{"formula": "VMg2N3", "sg": "C2/c", "xc": "r2SCAN", "volume [Å^3/atom]": 11.1}
{"formula": "Ga3RuCo2", "sg": "P4/mmm", "xc": "r2SCAN", "remark": "metallic, and in good metals electrons carry most of the heat", "ratio of bulk modulus to shear modulus": 1.81, "P-wave velocity V_P [km s⁻¹]": 5.73, "shear-wave speed c_s [km s⁻¹]": 3.23, "average acoustic velocity [km s⁻¹]": 3.59, "characteristic Debye temperature Θ [K]": 463, "theoretical minimum κ_L [W m-1 K-1]": 1.3}